DFT results

Compound  Method  Remark  Adsorption energy from the free atom, once it has entered or rearranged the surface [eV]
one W atom adsorbed on Cu(100) containing 25 at.% W in the topmost layer  PBEsol  the same calculation in r2SCAN+rVV10 missed its lab check on metal adatoms; a lower site may have been missed; probably depends on the cell's size; the added element's arrangement is assumed; one such structure, met by chance  -9.003
Mn monomer on bare InAs(110)  r2SCAN+rVV10  this method missed its lab check on metal adatoms; a lower site may have been missed; one such structure, met by chance  -2.794
a single Rh adatom at an A step (with a square microfacet) of Au(111)  r2SCAN+rVV10  this method missed its lab check on metal adatoms; one such structure, met by chance  -4.545
isolated W atom adsorbed at the B-type ledge of Ag(111) (triangular microfacet geometry)  r2SCAN+rVV10  this method missed its lab check on metal adatoms; one such structure, met by chance  -4.062